DFT results

## amorphous In-Ga-Zn-O (In:Ga:Zn = 1:1:2), O atom (bonded to 2 In and 2 Zn; 2.71 Å from the defect) at interstitial H (charge -1; as H on metal; nearest metals In at 1.8 Å, In at 2.0 Å, In at 2.9 Å, Zn at 3.0 Å and Zn at 3.0 Å)
r²SCAN results
remark: such values missed their lab check; a learned potential made the glass; usually not the lowest form at this charge; includes a lasting rearrangement of the glass
¹⁷O quadrupole coupling constant (C_Q): -2.97 MHz
EFG asymmetry parameter η: 0.48

## amorphous In-Ga-Zn-O (In:Ga:Zn = 5:1:3), O atom (bonded to 3 In; 3.36 Å from the defect) at interstitial H (charge +1; as a hydroxyl; nearest metals In at 2.5 Å, In at 2.7 Å, Zn at 2.8 Å, In at 2.9 Å and In at 3.0 Å)
r²SCAN results
remark: such values missed their lab check; a learned potential made the glass
¹⁷O quadrupole coupling constant (C_Q): 6.12 MHz
EFG asymmetry parameter η: 0.43

## amorphous In-Ga oxide (In:Ga = 1:5), O atom (bonded to 3 Ga; 3.08 Å from the defect) at an O vacancy (charge +2; the missing O was bonded to 3 Ga; nearest metals Ga at 2.1 Å, Ga at 2.6 Å, Ga at 2.7 Å, Ga at 3.1 Å and Ga at 3.4 Å)
LAK on r2SCAN geometries results
remark: such values missed their lab check; a learned potential made the glass; includes a lasting rearrangement of the glass
¹⁷O quadrupole coupling constant (C_Q): 3.33 MHz

## amorphous InGaZnO4, O atom (bonded to 2 Ga and 1 Zn; 2.71 Å from the defect) at an O vacancy (charge 0; the missing O was bonded to 1 Ga and 3 Zn; nearest metals Ga at 1.5 Å, Zn at 1.5 Å, Zn at 2.6 Å, Zn at 2.7 Å and Ga at 3.6 Å)
LAK on r2SCAN geometries results
remark: such values missed their lab check; a learned potential made the glass
¹⁷O quadrupole coupling constant (C_Q): 5.40 MHz

## In2O3 (amorphous), O atom (bonded to 4 In; 2.72 Å from the defect) at interstitial H (charge -1; as H on metal; nearest metals In at 1.9 Å, In at 2.0 Å, In at 2.9 Å, In at 3.0 Å and In at 3.2 Å)
r²SCAN results
remark: such values missed their lab check; a learned potential made the glass; usually not the lowest form at this charge; the sign means little, as η is near 1
¹⁷O quadrupole coupling constant (C_Q): -0.62 MHz
EFG asymmetry parameter η: 0.91

## amorphous In-Ga-O with In:Ga = 3:1, O atom (neighbours In at 2.00 Å (which has 5 O), In at 2.03 Å (5 O), In at 2.24 Å (6 O), In at 2.62 Å (6 O); 2.72 Å from the defect) at an O vacancy holding one H (charge +1; as H on metal; the missing O was bonded to 3 In; nearest metals In at 2.0 Å, In at 2.1 Å, In at 2.2 Å, In at 3.7 Å and In at 3.7 Å)
LAK on r2SCAN geometries results
remark: such values missed their lab check; a learned potential made the glass
¹⁷O quadrupole coupling constant (C_Q): 3.84 MHz
EFG asymmetry parameter η: 0.17

## amorphous In-Ga-Zn-O (In:Ga:Zn = 3:1:1), O atom (bonded to 1 In, 1 Ga and 1 Zn; 2.83 Å from the defect) at interstitial H (charge -1; as a hydroxyl; nearest metals Zn at 2.3 Å, Zn at 2.4 Å, Ga at 2.5 Å, Ga at 2.6 Å and In at 2.6 Å)
HSE06 on r2SCAN geometries results
remark: such values missed their lab check; a learned potential made the glass; it may ionize in a larger cell; metals trap two of the electrons, and in HSE06 such forms are almost never as stable as charge +1
¹⁷O quadrupole coupling constant (C_Q): 4.78 MHz

## amorphous In-Zn-O with In:Zn = 1:2, O atom (bonded to 1 In and 3 Zn; 3.88 Å from the defect) at an O vacancy holding one H (charge +1; as H on metal; the missing O was bonded to 4 In; nearest metals In at 1.9 Å, In at 2.2 Å, In at 2.5 Å, Zn at 2.9 Å and In at 2.9 Å)
r²SCAN results
remark: such values missed their lab check; a learned potential made the glass
¹⁷O quadrupole coupling constant (C_Q): 3.35 MHz
EFG asymmetry parameter η: 0.67